Computed values

According to r2SCAN on r2SCAN+rVV10 geometries, a surface Ru atom (bonded to 6 Al and 4 Ru, and to F of the adsorbate; level with the adsorbate-free surface's top heavy atom) beside reacted CF (split into C (on Al and Ru) and F (on Al and Ru)) on bare, unpassivated (110) RuAl (adsorbed at an areal density of 1.00/nm²) (remark: other products may be lower) has a Bader effective charge of ruthenium in the ground state of -1.50 e and a q$_{Bader}$(Ru) with the core hole (hole charge included) of -1.37 e.

According to r2SCAN on r2SCAN+rVV10 geometries, a surface Ru atom (bonded to 9 Ru, and to F of the adsorbate; level with the adsorbate-free surface's top heavy atom; one of 6 alike) beside reacted XeF2 (split into Xe (on Ru) and 2 × F (on Ru)) on clean Ru(0001) (adsorbed at an areal density of 0.99/nm²) (remark: other products may be lower) has a Bader effective charge of ruthenium in the ground state of 0.12 e and a q$_{Bader}$(Ru) with the core hole (hole charge included) of -0.16 e.